- TaCuAl2 (space group I4/mmm): GGA-PBE density of states within about 0.2 eV of the Fermi energy 1.092 states/eV per atom, mean magnitude of the group velocity on the Fermi surface 2.765 10⁵ m/s
- KNaP2O6 (space group R3): SevenNet-0 (machine-learned potential) bulk modulus 42 GPa